{"formula": "Ni6GeSi", "sg": "Fm-3m", "xc": "r2SCAN, harmonic", "r2SCAN frequency of the lowest optical mode at Γ (negative values denote imaginary frequencies) [cm-1]": 78, "highest zone-centre mode frequency from r²SCAN, neglecting LO–TO splitting [cm-1]": 334, "ω_min at cell-doubling q-points (r2SCAN, negative if imaginary) [cm-1]": 88, "frequency of the most unstable phonon mode from r2SCAN (negative, or 0 if all modes are stable) [cm-1]": 0, "r²SCAN maximum phonon frequency ω_max [cm-1]": 334, "phonon DOS centroid (r2SCAN) [cm-1]": 213}
{"formula": "La2Si2N4S", "sg": "P21", "xc": "GGA-PBEsol", "formation enthalpy [eV atom⁻¹]": -1.52}